Computed values

- tetragonal MgCuAs [P4/nmm], (101) slab, terminated by Mg over Cu: DFT (r2SCAN) surface energy γ 0.85 J m-2
- L12 Cu₃Ag [Pm3̄m], (111) slab, terminated by Cu₃Ag over Cu₃Ag: DFT (r2SCAN) surface energy γ 1.29 J m-2
- tetragonal MoNi₄ [I4/m], (101) slab, terminated by Ni over Ni and Mo: DFT (r2SCAN) surface energy γ 2.98 J m-2
- orthorhombic Sc₃Te [Cmcm], (010) slab, terminated by Te over 2 Sc: DFT (r2SCAN) surface energy γ 0.91 J m-2
- trigonal BaYPd₂As₂ [P3̄m1], (101̄0) slab, terminated by PdAs over BaY: DFT (r2SCAN) surface energy γ 1.06 J m-2
- tetragonal Tm₂Cu₂In [P4/mbm], (110) slab, terminated by a half-occupied layer of In over Tm: DFT (r2SCAN) surface energy γ 1.44 J m-2
- monoclinic Sr₂Zn₂As₃ [C2/m], (001) slab, terminated by Sr over As: DFT (r2SCAN) surface energy γ 0.77 J m-2
- tetragonal Cd₂TeS [I4̄2d], (110) slab, terminated by Cd over TeS: r²SCAN+rVV10 surface energy γ 0.45 J m-2
- monoclinic RbV₃O₈ [P2₁/m], (001) slab, terminated by Rb over 2 O: DFT (r2SCAN) surface energy γ 0.19 J m-2
- orthorhombic NiSi [Pmmn], (110) slab, terminated by NiSi over NiSi: DFT (r2SCAN) surface energy γ 0.97 J m-2
- Bi2RuO6 [C2/m], (20-1) surface, ending in O over O, O and RuO: DFT (r2SCAN) surface energy γ 0.51 J m-2
- triclinic TeO₂ [P1̄], (100) slab, terminated by TeO over O: r²SCAN+rVV10 surface energy γ 0.49 J m-2
- tetragonal Y₃HfRh₄ [P4/mmm], (001) slab, terminated by a half-occupied layer of Y over Rh: DFT (r2SCAN) surface energy γ 1.69 J m-2
- PtB [P-3m1], (01-11) surface, ending in B over Pt: DFT (r2SCAN) surface energy γ 1.58 J m-2
- Nb3Rh [Pm-3n], (110) surface, ending in half a plane of Nb over Nb and Rh: DFT (r2SCAN) surface energy γ 2.82 J m-2
- rock-salt SrTe [Fm-3m], (210) surface, ending in SrTe over SrTe: r²SCAN+rVV10 surface energy γ 0.63 J m-2